First-principles data

We ran GGA-PBEsol on RhCu2Al4 in Cmmm (remark: without LO-TO splitting) and found that its highest zone-center phonon frequency is 377 cm⁻¹.
When Mn₂CoPd₉ in I4/mmm, tetragonal (I4/mmm site ordering, fraction of unlike pairs = 67%) is calculated with GGA-PBEsol, the density of states within about 0.4 eV of the Fermi level is 1.040 states/eV per atom, the spin polarisation near the Fermi level is -19.94 %, the largest spin moment on one atom is 3.821 μB and the energy relative to the P4/mmm order is 0.106 meV/atom.
We ran PET-OMat-S (machine-learned potential) on Ni₃GeSi₂ in Pmm2, orthorhombic (under +2.25% shear between [001] and [100]) (remark: doubtful) and found that its energy relative to the unstrained cell is 1.791 meV/atom and its shear stress is 2.121 GPa.
When hexagonal close-packed argon (at p = 1 GPa) is calculated with HSE06+D3 (remark: doubtful: two programs disagree under rVV10), the hole mass (harmonic mean over directions) is 2.552 m_e.
We ran GGA-PBEsol on Hf₃Ti₂C₂N₃ in R3m, rhombohedral and found that its density of states within about 0.2 eV of the Fermi level is 0.264 states/eV per atom.
When RhAg2Cu2Al5 in Cm is calculated with HSE03, the density of states within about 0.2 eV of the Fermi level is 0.235 states/eV per atom.
When MnPd₂Al₄ in R-3m, rhombohedral (non-spin-polarized) is calculated with HISS (remark: doubtful: it includes the strain energy of another functional's geometry), the energy relative to the ferromagnetic start is 1851 meV per Mn atom.
When C10H2CuF12O4 in P-1 (at 3 GPa) is calculated with rVV10 (remark: without LO-TO splitting), the highest zone-center phonon frequency is 3228 cm⁻¹.
We ran GGA-PBEsol on CoCu₃Al₄ in Cmmm, orthorhombic and found that its volume is 12 Å³ per atom.
We ran HSE12 on SrPb₂Te₃ in P-3m1, trigonal and found that its lowest optical phonon at the zone centre (negative if imaginary) is 37.41 cm⁻¹.
When Co5Pt4Ni in Pmmm is calculated with EAM (force field), the bulk modulus is 212 GPa.
We ran r²SCAN on Sn₂TiO₄ in P4₂/mbc, tetragonal and found that its hole mass (harmonic mean over directions) is 0.876 m_e.